At the vdW-DF-cx level, the (100) Y2Ni2Ga surface in Immm (4.1 Å film) shows a density of states within about 0.2 eV of the Fermi level of 1.120 states/eV per atom.
At the DFT-PBEsol level, Be substituting for Pd in PdIn in Pm-3m (1 in 16) shows a density of states within about 0.4 eV of the Fermi level of 0.334 states/eV per atom.
According to r2SCAN+rVV10, ScNi2Si in P6_3/mmc has a density of states within about 0.4 eV of the Fermi level of 0.478 states/eV per atom.
At the hybrid DFT (HSE06) level, Zn substituting for Al (4-fold site) in CaPtAl4 in P21/m (1 in 16) shows a density of states within about 0.4 eV of the Fermi level of 0.276 states/eV per atom.
According to SevenNet-l3i5 (machine-learned potential), LiVF4 in Cmmm (remark: without LO-TO splitting) has a top optical phonon of 526 cm⁻¹.
According to DFT (r2SCAN), a Sr-for-Ba substitution in BaMg2AuAg in I4mm (1 in 5) has a lattice constant a of 4.475 Å, a lattice constant c of 12.73 Å, a mean distance from the doped site to its 16 nearest neighbours of 3.673 Å and a change in volume per atom of -1.343 %.
At the hybrid DFT (HSE06) level, the neutral Te self-interstitial in La8PtAs3Te4 in R-3m (32-atom cell) shows a density of states within about 0.4 eV of the Fermi level of 0.418 states/eV per atom.
At the DFT (r2SCAN) level, Li substituting for Ag in AgAu2InSb2 in P-4m2 (1 in 4) shows a lattice constant a of 4.635 Å, a lattice constant c of 6.605 Å, a mean distance from the doped site to its 4 nearest neighbours of 2.777 Å and a change in volume per atom of -0.756 %.
At the PET-OMat-S+D3(BJ) (machine-learned potential) level, K5HBr4 in I4/mmm shows an energy of formation of -1.63 eV per atom.
According to DFT-PBEsol, the neutral Se vacancy (site 2 of 4) in Na2B2Se7 in P-1 (44-atom cell, from the pure elements) has a defect formation energy of 0.78 eV.
According to HISS, the (100) GaAlNAs surface in Pmn2_1 (8.7 Å film) has a calculated band gap of 2.23 eV.
According to DFT (LDA), a neutral In vacancy (site 2 of 6) in In6NP2As3 in P1 (24-atom cell, from the pure elements) (remark: doubtful: it includes the strain energy of another functional's geometry) has a defect formation energy of 3.72 eV.
At the rev-vdW-DF2 level, a nanosheet of ordered WS1.5Se0.5 in P2_1/m (2 layers) shows a mean distance to the nearest neighbour of 2.434 Å, a height between the outermost atoms of 9.650 Å and a mean spacing of the layers of 6.236 Å.
According to SOGGA, a Nb-for-Hf substitution in ordered Hf0.5Ti0.5Ag in P4mm (1 in 8) has a density of states within about 0.4 eV of the Fermi level of 0.571 states/eV per atom.
At the PET-OMat-S (machine-learned potential) level, Sc3MnNi6Cu6 in R3 shows a shear modulus (Hill average) of 25.86 GPa, a Young's modulus (Hill average) of 72.23 GPa, a highest zone-centre vibration of the computed cell of 289.6 cm⁻¹, an energy of mixing from Sc2Ni3Cu3 and Mn2Ni3Cu3 in the R32 structure of -3.750 meV/atom, a Poisson's ratio (Hill average) of 0.397 and a longitudinal speed of sound in a polycrystal of 4.576 km/s.
According to DFT (r2SCAN), Rb2CdCl2Br2 in I4/mmm has a calculated band gap of 3.42 eV.
At the vdW-DF2 level, Sc2Rh5B2Si in P4/mbm shows a density of states within about 0.4 eV of the Fermi level of 0.289 states/eV per atom.
According to HSEsol, a film with its surfaces parallel to the (100) planes of CsRbCaCl4 (about 8 Å thick) has an ionization potential of 6.87 eV.
At the DFT-PBEsol level, neutral N in an interstitial position in LaScC in Pmmn (36-atom cell, from the pure elements) shows a defect formation energy of -2.70 eV.
At the PBEsol+DMFT level, Ru2Co5 in R-3m shows a largest lasting moment of a d shell in the paramagnet of 0.929 μB, a largest instantaneous moment of a d shell of 1.671 μB and a mass enhancement of the quasiparticles of 2.263.
At the r2SCAN-L level, ordered ScP0.5As0.5 in P4/mmm shows a density of states within about 0.4 eV of the Fermi level of 0.115 states/eV per atom.
At the DFT-PBEsol level, a film with its surfaces parallel to the (110) planes of Hf2RhZn (about 9 Å thick) shows a density of states within about 0.2 eV of the Fermi level of 0.799 states/eV per atom.
According to DFT (r2SCAN), PdTi2Ge2 in P4/mbm has a lattice constant a of 6.449 Å and a lattice constant c of 3.783 Å.
According to DFT-PBEsol, CrIr2 in P-62m has an elastic constant C33 of 634.6 GPa, an elastic constant C44 of 162.1 GPa, a Poisson's ratio (Hill average) of 0.278, a longitudinal speed of sound in a polycrystal of 5.700 km/s, a transverse speed of sound in a polycrystal of 3.161 km/s and an elastic Debye temperature of 444.0 K.
At the optB88-vdW level, Rh6Al2B in Fm-3m shows a density of states within about 0.2 eV of the Fermi level of 0.710 states/eV per atom.
At the hybrid DFT (HSE06) level, K3NbO2S2 in Fmm2 shows a volume of 27.7 Å³ per atom.
According to DFT-PBEsol, the (010) Sn2Si5C surface in Cm (5.8 Å film) has a density of states within about 0.2 eV of the Fermi level of 0.216 states/eV per atom.
According to DFT (r2SCAN), neutral Ti on the Ir site in ScTiIrNi in F-43m (32-atom cell, from the pure elements) has a defect formation energy of 2.53 eV.
According to DFT-PBEsol, the (10-11) surface of AgIn12Bi6 in R-3 (16.2 Å film) has a density of states within about 0.2 eV of the Fermi level of 0.460 states/eV per atom.
According to DFT-PBEsol, Ba2AuSi in R3m has a density of states within about 0.4 eV of the Fermi level of 0.749 states/eV per atom.
At the DFT (r2SCAN) level, a neutral Rh-on-Cu antisite in Rh3Cu in P-6m2 (36-atom cell, Cu-rich) shows a defect formation energy of -0.06 eV.
According to DFT (r2SCAN), Ni2Pt2Ag5 in Immm has a density of 12.46 g/cm³, a mean distance to the nearest neighbour of 2.648 Å, a lattice constant a of 3.885 Å, a lattice constant b of 8.459 Å, a lattice constant c of 8.490 Å and a mean distance from Ni to its 12 nearest neighbours of 2.766 Å.